First-principles data

Rh<sub>6</sub>Ti<sub>3</sub>Hf [P2<sub>1</sub>/m]
functional: DFT-r2SCAN
Hf 5d partial density of states at the Fermi level per eV per Hf atom: 0.34
Ti 3d partial density of states at the Fermi level per eV per Ti atom: 0.55
Rh 4d partial density of states at the Fermi level per eV per Rh atom: 0.45

Al<sub>3</sub>AgSc<sub>2</sub> [Fmmm]
functional: DFT-r2SCAN
Sc 3d partial density of states at the Fermi level per eV per Sc atom: 1.11
Ag 4d partial density of states at the Fermi level per eV per Ag atom: 0.10
Al 3p partial density of states at the Fermi level per eV per Al atom: 0.30

RhSrSi [P4/nmm]
functional: r2SCAN+rVV10
Sr 4d partial density of states at the Fermi level per eV per Sr atom: 0.59
Rh 4d partial density of states at the Fermi level per eV per Rh atom: 0.23
Si 3p partial density of states at the Fermi level per eV per Si atom: 0.25

In<sub>2</sub>Ca<sub>4</sub>N [I4<sub>1</sub>/amd]
functional: DFT-r2SCAN
Ca 3d partial density of states at the Fermi level per eV per Ca atom: 0.19
In 5s partial density of states at the Fermi level per eV per In atom: 0.006
In 5p partial density of states at the Fermi level per eV per In atom: 0.54
N 2p partial density of states at the Fermi level per eV per N atom: 0.022

Ga<sub>4</sub>Pd<sub>3</sub>RhSr<sub>2</sub> [P-4m2]
functional: DFT-r2SCAN
Sr 4d partial density of states at the Fermi level per eV per Sr atom: 0.38
Rh 4d partial density of states at the Fermi level per eV per Rh atom: 0.29
Pd 4d partial density of states at the Fermi level per eV per Pd atom: 0.18
Ga 4s partial density of states at the Fermi level per eV per Ga atom: 0.057
Ga 4p partial density of states at the Fermi level per eV per Ga atom: 0.48

PuUN<sub>2</sub> [R-3m]
functional: DFT-r2SCAN
U 6d partial density of states at the Fermi level per eV per U atom: 0.20
U 5f partial density of states at the Fermi level per eV per U atom: 2.16
Pu 6d partial density of states at the Fermi level per eV per Pu atom: 0.31
Pu 5f partial density of states at the Fermi level per eV per Pu atom: 1.54
N 2p partial density of states at the Fermi level per eV per N atom: 0.026

ZnAg<sub>2</sub>Y<sub>8</sub> [C2/m]
functional: DFT-r2SCAN
Y 4d partial density of states at the Fermi level per eV per Y atom: 0.76
Ag 4d partial density of states at the Fermi level per eV per Ag atom: 0.045
Zn 3d partial density of states at the Fermi level per eV per Zn atom: 0.018

Sn<sub>3</sub>ZnV<sub>12</sub> [Pmmm]
functional: DFT-r2SCAN
V 3d partial density of states at the Fermi level per eV per V atom: 0.61
Zn 3d partial density of states at the Fermi level per eV per Zn atom: 0.022
Sn 5s partial density of states at the Fermi level per eV per Sn atom: 0.013
Sn 5p partial density of states at the Fermi level per eV per Sn atom: 0.11

Al<sub>3</sub>GaHf<sub>2</sub> [R-3m]
functional: DFT-r2SCAN
Hf 5d partial density of states at the Fermi level per eV per Hf atom: 0.56
Ga 4s partial density of states at the Fermi level per eV per Ga atom: 0.010
Ga 4p partial density of states at the Fermi level per eV per Ga atom: 0.039
Al 3p partial density of states at the Fermi level per eV per Al atom: 0.027

SnCdLi<sub>2</sub> [F-43m]
functional: DFT-r2SCAN
Cd 4d partial density of states at the Fermi level per eV per Cd atom: 0.002
Sn 5s partial density of states at the Fermi level per eV per Sn atom: 0.011
Sn 5p partial density of states at the Fermi level per eV per Sn atom: 0.050

HfFeSi [Pnma]
functional: DFT-r2SCAN
Hf 5d partial density of states at the Fermi level per eV per Hf atom: 0.20
Fe 3d partial density of states at the Fermi level per eV per Fe atom: 0.34
Si 3p partial density of states at the Fermi level per eV per Si atom: 0.046

ScAgTe<sub>3</sub> [P2<sub>1</sub>/m]
functional: r2SCAN+rVV10
Ag 4d partial density of states at the Fermi level per eV per Ag atom: 0.011
Sc 3d partial density of states at the Fermi level per eV per Sc atom: 0.088
Te 5s partial density of states at the Fermi level per eV per Te atom: 0.005
Te 5p partial density of states at the Fermi level per eV per Te atom: 0.096

Os<sub>2</sub>Gd [P6<sub>3</sub>/mmc]
functional: DFT-r2SCAN
Gd 5d partial density of states at the Fermi level per eV per Gd atom: 0.38
Gd 4f partial density of states at the Fermi level per eV per Gd atom: 0.039
Os 5d partial density of states at the Fermi level per eV per Os atom: 1.01

Ga<sub>3</sub>Ru<sub>4</sub>Zr<sub>2</sub> [C2/m]
functional: DFT-r2SCAN
Zr 4d partial density of states at the Fermi level per eV per Zr atom: 0.21
Ru 4d partial density of states at the Fermi level per eV per Ru atom: 0.58
Ga 4s partial density of states at the Fermi level per eV per Ga atom: 0.051
Ga 4p partial density of states at the Fermi level per eV per Ga atom: 0.14

Nb2WMo2 [Cmcm]
functional: DFT-r2SCAN
Nb 4d partial density of states at the Fermi level per eV per Nb atom: 0.35
W 5d partial density of states at the Fermi level per eV per W atom: 0.42
Mo 4d partial density of states at the Fermi level per eV per Mo atom: 0.48

Bi<sub>4</sub>SnCa<sub>2</sub> [I4/mmm]
functional: r2SCAN+rVV10
Ca 3d partial density of states at the Fermi level per eV per Ca atom: 0.24
Sn 5s partial density of states at the Fermi level per eV per Sn atom: 0.043
Sn 5p partial density of states at the Fermi level per eV per Sn atom: 0.62
Bi 6s partial density of states at the Fermi level per eV per Bi atom: 0.040
Bi 6p partial density of states at the Fermi level per eV per Bi atom: 0.43